Calculated properties

* a free-standing (011) film of 4 cation layers cut from polar orthorhombic (Pca21) Hf0.5Zr0.5O2, polar axis c, Hf and Zr in alternate planes, with 3 H2O taken up on each face and 1 × (H⁺ taken off on the positive face and H⁺ added on the negative face) per 37 Å² cell: one-shot HSE06 on r²SCAN+rVV10 orbitals and geometries (remark: not checked against measurements; sensitive to the arrangement of H; the k-mesh can miss a band edge) electron affinity (from the bulk band edge, polarization's positive face) 1.83 eV, electron affinity (from the bulk band edge, polarization's negative face) 0.99 eV
* w-AlN with 8.33% As on the anion sublattice, unstrained Al₄₈N₄₄As₄ supercell: LDA static permittivity perpendicular to c (at fixed strain) 9.05, static permittivity along c (at fixed strain) 11.41
* adsorbed Al cluster of size n = 3 on Al(111), unreacted adsorbed state: r²SCAN+rVV10 (remark: this method missed its lab check) energy of the heaped or upright form less the flat-lying form 1.22 eV
* the gas-phase dissociation SiFBr3⁻ → SiFBr2⁻ + Br: ωB97M-V//ωB97X-D3(BJ) (remark: not checked against measurements) dissociation energy at 0 K 1.90 eV
* chlorinated monoclinic HfO₂(1̄11) surface at a Cl coverage of 9.2 nm⁻², ligand transfer Cl* + CH3COOH → CH3COO* + HCl, which hands CH3COO to a top Hf atom (originally bonded to 4 O and 3 Cl), surface unit cell of 1.31 nm²: RPBE//r²SCAN+rVV10 (remark: not checked against measurements; a far lower form of the product probably exists; includes the strain of a crowded layer; the product has a lower form) reaction energy (from the separated reactants to the separated products) 0.57 eV, desorption energy of the gaseous product 0.02 eV
* adsorbed COS on a bare α-Al₂O₃ (0001) surface, not dissociated, surface concentration 0.73E14 cm-2: r²SCAN+rVV10 (remark: not checked against measurements) adsorption energy (negative if bound) -1.50 eV
* an isolated pair of neutral Kr and Bi atoms, lowest electronic state found, relative to the separate atoms: scalar-relativistic PBE0 (remark: not checked against measurements) interaction energy (0.35 Å apart) 10190.7 eV, interaction energy (0.4 Å apart) 7043.5 eV, interaction energy (0.45 Å apart) 4959.9 eV, interaction energy (0.5 Å apart) 3544.6 eV, interaction energy (0.6 Å apart) 1940.8 eV, interaction energy (0.7 Å apart) 1146.0 eV
* gas-phase protolysis Ni(tmeda)Cl2 + N2H4 → Ni(NH2NH)(tmeda)Cl + HCl, tmeda: tetramethylethylenediamine: ωB97M-V//ωB97X-D3(BJ) (remark: this method missed its lab check on transition metals' reaction enthalpies; a ground state's spin is unsure) reaction enthalpy at 298 K 134.9 kJ/mol, Gibbs energy of reaction at 100 °C and 1 bar 142.4 kJ/mol, Gibbs energy of reaction at 200 °C and 1 bar 144.1 kJ/mol, Gibbs energy of reaction at 300 °C and 1 bar 145.5 kJ/mol, Gibbs energy of reaction at 400 °C and 1 bar 146.7 kJ/mol
* clean (0001) surface of ruthenium, surface Ru atom (bonded to 9 Ru, and to Hf of the adsorbate; level with the adsorbate-free surface's top heavy atom) beside intact adsorbed HfCl4, adsorbate coverage of 0.99 per nm²: r²SCAN ΔSCF on r²SCAN+rVV10 geometries (remark: its lab check passed, but had no case like this) core-level Ru 3d5/2 binding energy (from the Fermi level, calibrated to one measured line) 279.53 eV, core-level Ru 3d5/2 binding-energy shift (relative to the substrate's own line) -0.46 eV, initial-state part of the Ru 3d5/2 shift (relative to the substrate's own line) -0.53 eV, final-state (screening) part of the Ru 3d5/2 shift (relative to the substrate's own line) 0.07 eV
* wurtzite AlN with Mg on 6.25% of the cation sites and compensating vacancies on 2.08% of the N sites, stress-free, one quasi-random Al45Mg3N47 cell, single domain: r²SCAN (remark: not checked against measurements) piezoelectric constant e33 1.57 C/m², piezoelectric constant e31 -0.55 C/m², piezoelectric constant e15 -0.32 C/m², piezoelectric constant e31,f of a clamped film -1.03 C/m²
* the aqueous conversion of [TiO(SO4)(H2O)4] (distorted octahedral, singlet, ligand bound by 1 sulfuryl O) to [Ti(SO4)(OH)2(H2O)2] (octahedral, singlet, ligand bound by 2 sulfuryl O), balanced by liquid water; ligand, in any protonation state: sulfate: ωB97M-V/SMD//B3LYP-D4 with no outer waters (remark: not checked against measurements) standard Gibbs energy change at 25 °C -3.6 kJ/mol
* S at the coincidence interface of Mo(110) with Ru(0001), one solute atom per 1.05 nm², matched at 15:16 surface cells, rotated by 24.7°, Ru strained by 3% and 0.9%: RPBE (remark: the same calculation in r2SCAN missed its lab check; an idealized interface, with no sites tried inside the Ru) Rice-Wang change in the work of separation per solute atom (negative if embrittling) (solute on the Ru fracture surface) -2.76 eV
* α-quartz SiO2(0001) with 9.7 geminal silanols per nm², reaction O-H* + SiMe3(NMe2) → O-SiMe3* + HNMe2 (first ligand exchange), 1.44 nm² cell: ωB97M-V//r²SCAN+rVV10 (remark: not checked against measurements) adsorption energy before reaction (negative if bound) -0.69 eV, reaction energy (from the separated reactants to the separated products) -0.87 eV, reaction energy (from the separated reactants to the adsorbed products, before desorption) -1.22 eV, desorption energy of the gaseous product 0.35 eV
* hexagonal La2O3 (P-3m1), S on O's site, on the 1a site with 6 La + 6 O neighbours at a mean 2.94 Å, in the growth that favours it most, with chemical potentials relative to the elements of -5.01 eV for S and -6.12 eV for O: r²SCAN with HSE06 band edges (remark: not checked against measurements) formation energy with Fermi level at valence band top (charge 0) 1.10 eV, formation energy with Fermi level in mid gap 1.10 eV
* hydrogenated amorphous carbon with 36 atomic percent hydrogen (simulated as C₉₆H₅₄), one H2 molecule, bottleneck of a single cell, C26 ring, center 1.43 Å from nearest unperturbed host atom, min. contact H–H 1.68 Å: r²SCAN on r²SCAN+rVV10 geometries (remark: the same calculation in r2SCAN+rVV10 missed its lab check on average over such films; the glass is a bond-switching model) barrier to permeation (highest point of the easiest path through the glass, relative to the free gas) 0.87 eV, barrier to diffusion (highest point of the easiest path through the glass, relative to the lowest site) 0.90 eV
* lone Cu adatom on two epitaxial Pd monolayers strained to the in-plane lattice of the underlying W(110): transition-state theory on PBEsol with r²SCAN+rVV10's prefactor (remark: not checked against measurements; probably depends on the cell's size; the added element's arrangement is assumed; the prefactor is assumed, and may be tenfold off) rate per path of exchange with a surface atom (25 °C) 0.067 s⁻¹, rate per path of exchange with a surface atom (100 °C) 38 s⁻¹, rate per path of exchange with a surface atom (250 °C) 54000 s⁻¹, rate per path of exchange with a surface atom (400 °C) 3e+06 s⁻¹
* NH₃ on bare TiO₂ anatase (101), not dissociated, surface concentration 0.86E14 cm-2: ωB97M-V//r²SCAN+rVV10 adsorption energy (negative if bound) -1.28 eV
* bare (100) face of TiN, reaction Ru(dmbd)(CO)3 → Ru(CO)3* + dmbd* (Ru(dmbd)(CO)3 = tricarbonyl(2,3-dimethylbutadiene)ruthenium) at a full inhibitor layer of butanethiol (bound by BuSH → C4H9S* + ½ H2; 5.6 per nm²), 1.78 nm² surface unit cell: r²SCAN+rVV10 (remark: not checked against measurements; from a constrained structure, not a true saddle; its electronic state is in doubt; the inhibitors move aside, over an unknown barrier; the reference layer relaxed to a lower form) activation barrier (from the adsorbed state) 6.38 eV
* diamond cubic Si (Fd-3m), N on Si's site, charge +1, Td symmetry: PBEsol at r²SCAN's lattice mean distance from N to 4 Si neighbours (for the defect's N, 64-site cell, one k-point) 2.028 Å
* solid Ru(C14H24OSi2)(CO)3 (C14H24OSi2 has SMILES C[Si](C)(C)C1=C2CCCC2=C([Si](C)(C)C)C1=O), molecular crystal, space group P212121, 4 formula units per primitive cell: rev-vdW-DF2 density 1.470 g/cm³, shortest lattice constant 7.653 Å, middle lattice constant 13.872 Å, longest lattice constant 19.139 Å
* aqueous Si–Si bond cleavage in Si(SiH₃)F₂-SiH₃ (a cluster model of silicon) by H2O with the assistance of NH₃, plus 3 explicit H2O, etchant conc. 1 M, proceeding associatively: LC-ωPBE-D3(BJ)/SMD//B3LYP-D4 (remark: this method missed its lab check) Gibbs energy of the reactant complex relative to the separated reactants (25 °C) 19.1 kJ/mol, Gibbs energy of the first transition state relative to the separated reactants (Si-O forms and 2 H transfers, 25 °C) 29.2 kJ/mol, Gibbs energy of the intermediate relative to the separated reactants (adduct, 25 °C) -22.2 kJ/mol, Gibbs energy of the second transition state relative to the separated reactants (Si-Si breaks and H transfer, 25 °C) 39.6 kJ/mol, Gibbs energy of the product complex relative to the separated reactants (25 °C) -123.9 kJ/mol
* bixbyite yttrium oxide, Vac_Y defect, charge +1, spin 1, on the Y site with 6 O at a mean 2.28 Å, about C1 symmetry, nucleus: O with 3 Y at 2.15 to 2.26 Å, 3.29 Å from the atom with the most spin: PBEsol on HSE06 geometries (remark: the state is in doubt) isotropic ¹⁷O hyperfine coupling a -1.93 MHz, axial ¹⁷O hyperfine coupling b (A∥ = a + 2b) -5.99 MHz, quadrupole coupling eQVzz/h of ¹⁷O -1.27 MHz, net spin on the atom (in its Voronoi cell) 0.084 electrons
* gaseous SOBr, name: bromooxosulfur: ωB97M-V without VV10//ωB97X-D3(BJ) (remark: not checked against measurements) mean static electronic polarizability 7.20 Å³
* gas-phase reaction Ga(NEt2) → GaH + EtN=CHMe: ωB97M(2)//PBE0-D3(BJ) (remark: not checked against measurements; the saddle lies below the separated products) activation enthalpy at 298 K (one step) 134.9 kJ/mol